Calculated properties

amorphous Co57P16Nb15B12 / r2SCAN meta-GGA (remark: a learned potential made the glass) / density 7.94 g/cm³